{"compound": "a Si dangling bond (backed by three O) with added F near the interface of SiO2 on the polar faces of 4H-SiC", "system": "4.6 Å into the amorphous SiO2 from interface 1, the Si face, (0001), of 4H-SiC against SiO2", "method": "DFT-r2SCAN", "remark": "one site in one model; the site was built around H, so may be tight; a lower structure may be missing; not checked against measurements", "binding energy (positive if bound) relative to interstitial F 3.2 Å into the amorphous SiO2 (Fermi level at the VBM of 4H-SiC) [eV]": 4.42, "binding energy (positive if bound) relative to interstitial F 3.2 Å into the amorphous SiO2 (Fermi level at mid-gap of 4H-SiC) [eV]": 4.42, "binding energy (positive if bound) relative to interstitial F 3.2 Å into the amorphous SiO2 (Fermi level at the CBM of 4H-SiC) [eV]": 3.32}